First-principles data

Formula	Case	Theory	Remark	Result
amorphous Al<sub>2</sub>O<sub>3</sub> surface with an OH density of 7.2 nm⁻²	reaction O-H* + AlMe2(OiPr) → O-AlMe(OiPr)* + CH4 (AlMe2(OiPr) = isopropoxodimethylaluminium) at a full inhibitor layer of (dimethylamino)trimethylsilane (bound by SiMe3(NMe2) + H* → SiC3H9* + C2H7N; 2.7 per nm²), 1.11 nm² cell	r²SCAN+rVV10	one patch of a glass that a learned potential made; the slab has a lower form	reacting H–C bond distance at the saddle point 1.51 Å; reacting Al–O bond distance at the saddle point 1.92 Å; reacting O–H bond distance at the saddle point 1.17 Å; reacting Al–C bond distance at the saddle point 2.08 Å
methylated amorphous SiO2 (a model of SiOCH), with 2.8 Si-CH3 and 1.4 OH per nm²	reaction O-H* + Ru(EtCp)2 → O-Ru(EtCp)* + EtCpH (Ru(EtCp)2 = bis(ethylcyclopentadienyl)ruthenium) at a full inhibitor layer of octylphosphonic acid (bound by OctPO3H2 + OH* → PC8H18O3* + H2O; 0.7 per nm²), 1.45 nm² cell	r²SCAN+rVV10	one patch of a glass that a learned potential made; the slab may have a lower form	reacting H–C bond distance at the saddle point 1.35 Å; reacting Ru–O bond distance at the saddle point 2.14 Å; reacting O–H bond distance at the saddle point 1.26 Å; minimum reacting Ru-C separation at the transition state among 5 2.17 Å; r<sub>TS</sub>(Ru–C), longest of 5 reacting contacts 2.99 Å